Computed values

crystal  space group  case  functional  remark  result
SrZn₂Sb₂  P-3m1, #164  Mg substituting for Zn, 1 of 12 replaced  GGA-PBE  doubtful  density of states within about 0.4 eV of the Fermi level 0.050 states/eV per atom
HfSn₃S₆Se₂  -  2D sheet  HSE  -  calculated band gap 1.28 eV
Zn₃SSe₂(100) surface  Cmc2₁, #36  5.9 Å thick film  HSE06@PBE  -  calculated band gap 3.56 eV
xenotime YPO4  I41/amd  N substituting for O, 1 in 24  LDA  -  net spin moment of the cell 1 μB; largest spin moment on one atom 0.654 μB
Mo₂S₃Te  P3m1, #156  Re substituting for Mo (next to 6 S), 1 of 8 replaced  r²SCAN+D3(BJ)  -  lattice constant a 3.269 Å; lattice constant c 12.70 Å; mean distance from the doped site to its 6 nearest neighbours 2.394 Å; change in volume per atom 0.473 %
GeSi₄C₅  Cm, #8  -  GFN1-xTB (tight binding)  -  calculated widest gap near the Fermi level 2.034 eV; calculated gap between filled and empty levels 2.034 eV
A15 trichromium silicide  -  -  revPBE  -  density of states within about 0.4 eV of the Fermi level 0.719 states/eV per atom
HfNbCN  R3m, #160  neutral Hf vacancy, relative to the pure elements, supercell of 28 atoms  PET-MAD-S 1.6 (machine-learned potential)  -  defect formation energy 4.31 eV
alpha-quartz silicon dioxide(0001) surface  -  5.5 Å thick film  GGA-PBE  -  mean distance to the nearest neighbour 1.579 Å; distance between the film's outermost nuclei 4.657 Å; shortest distance between two atoms 1.524 Å
TiCo2Al  P4/mmm  (110) surface, 8.3 Å film  GGA-PBE  -  net moment 0.00 μB per atom
Sn₃TeSe₅  -  2D sheet  revPBE  doubtful: it includes the strain energy of another functional's geometry  energy of mixing from SnTe2 and SnSe2 as such sheets 6.505 meV/atom
Ta₂MoCo  Fm-3m, #225  -  EAM (force field)  -  lowest optical phonon at the zone centre (negative if imaginary) 122.5 cm⁻¹
Pt₂GeSi(100) surface  Pmn2₁, #31  7.3 Å thick film  GGA-PBE  -  work function 4.76 eV
Ga₄Te₂SeS  P3m1, #156  neutral antisite S on the Se sublattice, relative to the pure elements, supercell of 32 atoms  r²SCAN+D3(BJ)  doubtful: it includes the strain energy of another functional's geometry  defect formation energy -0.14 eV
cobalt iodide  P-3m1, #164  -  rev-vdW-DF2  -  volume 26.7 Å³ per atom
B₂CTe  P3m1, #156  2D sheet, 1L nanosheet  r²SCAN  doubtful: differences from other cells or methods may come from unequal k-meshes, smearings or other settings  density of states within about 0.2 eV of the Fermi level 0.239 states/eV per atom